At the vdW-DF3-opt2 level, tetragonal LaCu2GeSi (I4mm, no. 107) shows a density of states N(E) averaged over approximately EF ± 0.4 eV of 0.281 states/eV per atom.
According to MS-B86bl, the (10-10) facet of hexagonal HfN (P6_3/mmc, no. 194) (13.5 Å thick film) has a work function φ of 3.69 eV. When HfN (Fm-3m) is measured, the work function is 3.7 eV.
At the DFT-HSE06 level, monoclinic TlIn2N3O6 (C2, no. 5) shows a CBM effective mass of 0.94 mₑ.
At the DFT-r2SCAN level, Te_P in orthorhombic CuPS (Pnma, no. 62) (on 1 of 8 sublattice sites) shows an a of 11.15 Å, a b-axis length of 3.738 Å, a c-axis length of 5.189 Å, a mean dopant-site bond length (CN = 4) of 2.549 Å and a relative change in volume per atom of 4.226 %.
At the DFT-HSE06 level, the (1 1 0) facet of tetragonal FeCo2Pt5Ni2 (P4/mmm, no. 123) (5.7 Å thick film) shows a theoretical bandgap energy of 0.00 eV.
According to r2SCAN+SOC, the (0 1 0) facet of orthorhombic TiW2NbO8 (Cmm2, no. 35) (10.3 Å thick film) has a theoretical bandgap energy of 0.00 eV.
According to MACE-MPA-0 (machine-learned potential), a neutral Li interstitial in LiYS2 (I41/amd) (32-atom cell, from the pure elements) has a ΔEf of -0.34 eV.
According to LAK, KRhSe2 (P-3m1) (remark: doubtful: it includes the strain energy of another functional's geometry) has a formation energy per atom of -0.86 eV/atom.
At the HSE12 level, the (0 0 1) facet of monoclinic GaAlCl4 (P2_1/c, no. 14) (9.4 Å thick film) (remark: doubtful: it includes the strain energy of another functional's geometry) shows a surface energy of 0.02 J/m^2.
According to DFT-PBEsol, the (1 0 1) facet of tetragonal Mg2NbPd3 (P4/mmm, no. 123) (8.5 Å thick film) has a surface energy of 1.85 J/m^2.
At the MACE-MPA-0 (machine-learned potential) level, monoclinic SiGe2Sb3Te9 (Cm, no. 8) (remark: doubtful: it includes the strain energy of another functional's geometry) shows an enthalpy of mixing ΔH_mix from the R3m end members GeSbTe3 and SiSbTe3 of -1.291 meV atom⁻¹.
According to DFT (LDA), orthorhombic RbInPo (Cmcm, no. 63) has a density of states N(E) averaged over approximately EF ± 0.2 eV of 0.094 states/eV per atom.
According to r2SCAN+D3(BJ)-ATM+SOC, the (100) surface of LaTi2Rh2 (I4/mmm) (6.4 Å film) has a density of states N(E) averaged over approximately EF ± 0.2 eV of 1.315 states/eV per atom.
At the rVV10 level, trigonal GeTe (P3m1, no. 156) shows a density of states N(E) averaged over approximately EF ± 0.2 eV of 0.112 states/eV per atom.
According to DFT-r2SCAN, Hg_Cd in orthorhombic Cd2GeAs4 (Pnma, no. 62) (on 1 of 8 sublattice sites) has an a of 7.297 Å, a b-axis length of 7.469 Å, a c-axis length of 12.75 Å, a mean dopant-site bond length (CN = 4) of 2.719 Å and a relative change in volume per atom of 0.083 %.
At the DFT-PBEsol level, Y4Lu4C3N (C2/m) shows a formation energy per atom of -0.58 eV/atom.
At the DFT-PBEsol level, Ta_Rh in tetragonal Ti2Rh (I4/mmm, no. 139) (on 1 of 9 sublattice sites) shows a density of states N(E) averaged over approximately EF ± 0.4 eV of 0.891 states/eV per atom.
According to DFT-HSE06, the (010) surface of TiW3 (Immm) (6.6 Å film) (remark: doubtful: it includes the strain energy of another functional's geometry) has a surface energy of 3.41 J/m^2.
At the WC level, the (1 0 0) facet of tetragonal MnNi2Zn (I4/mmm, no. 139) (7.5 Å thick film) (remark: doubtful: it includes the strain energy of another functional's geometry) shows a surface energy of 2.45 J/m^2.
At the DFT-PBEsol level, Pb substituting for Ta in TaPd (P4/nmm) (1 in 16) shows a density of states N(E) averaged over approximately EF ± 0.4 eV of 0.523 states/eV per atom.
According to DFT-PBEsol, Ga_Ge in orthorhombic WMoGeSi3 (Cmcm, no. 63) (dopant: Ga, 25%) has a density of states N(E) averaged over approximately EF ± 0.4 eV of 0.216 states/eV per atom.
According to DFT-PBEsol, monoclinic NaRuBi2O6 (P2_1/c, no. 14) (remark: not the ground state) has a compression modulus of 71 GPa.
According to vdW-DF3-opt1, the (0 0 1) facet of orthorhombic Ti3Rh (Cmcm, no. 63) (4.4 Å thick film) has a density of states N(E) averaged over approximately EF ± 0.2 eV of 1.569 states/eV per atom.
At the DFT-r2SCAN level, Mo_Nb in hexagonal NbCu2 (P6/mmm, no. 191) (on 1 of 12 sublattice sites) shows a density of states N(E) averaged over approximately EF ± 0.4 eV of 0.365 states/eV per atom.